Simulation summary

Al adatom on Al/La-terminated C15 Al2La(111), surface atoms displaced to the lowest-energy structure found in the as-cut cell / DFT (PBEsol) (remark: not checked against measurements) / 300 °C effective formation energy referred to the bulk crystal at stoichiometry 0.22 eV
the Ru adatom on Si-terminated CsCl-type RuSi(210), ideal cut, lowest-energy termination / r2SCAN meta-GGA (remark: not checked against measurements; uses lower magnetic states in which it wasn't relaxed; this ideal face wouldn't be stable in equilibrium) / 300 °C effective formation energy referred to the bulk crystal at stoichiometry 1.12 eV